First-principles data

At the r²SCAN level, an O atom (bonded to 2 In and 1 Ga; 3.20 Å from the defect) at an O vacancy (charge 0; the missing O was bonded to 2 In and 1 Zn; nearest metals Zn at 1.6 Å, In at 1.9 Å, In at 2.5 Å, Ga at 3.0 Å and Ga at 3.5 Å) in low-density amorphous InGaZnO4 (4.75 g/cm³) (remark: not checked against measurements; a learned potential made the glass; with the core hole its sign may differ) shows an initial-state contribution to the O 1s binding energy shift from the average over O atoms in the defect-free film of 0.04 eV and a change in the atom's initial-state O 1s binding energy on introducing the defect of 0.22 eV.

At the r²SCAN level, an O atom (bonded to 4 In; 3.02 Å from the defect) at interstitial H (charge -1; as a hydroxyl; nearest metals Zn at 2.3 Å, Zn at 2.5 Å, Zn at 2.7 Å, In at 2.7 Å and In at 2.8 Å) in amorphous In-Ga-Zn oxide (In:Ga:Zn = 4:2:3) (remark: not checked against measurements; a learned potential made the glass; it may ionize in a larger cell; metals trap two of the electrons, and in HSE06 such forms are almost never as stable as charge +1; without the cell's charged background, about 0.2 eV higher per unit of positive charge; with the core hole its sign may differ) shows an initial-state contribution to the O 1s binding energy shift from the average over O atoms in the defect-free film of 0.67 eV and a change in the atom's initial-state O 1s binding energy on introducing the defect of -0.05 eV.